DFT results

Ca4PbO5 [#87] was studied in TM (remark: doubtful), where its harmonic average of the effective mass of holes over crystal directions equals 0.483 m₀.
Li4CuSi [#123] was studied in AM05, where its cell volume per atom equals 18 Å3/atom.
Within DFT-PBEsol, CaYB4 [#191] is found to have a formation energy per atom of -0.4 eV atom⁻¹.
AgCu2InS4 [#121] was studied in r2SCAN+D3(BJ), where its mean density of states in a window of roughly ±0.2 eV centred on EF equals 0.689 states/eV per atom.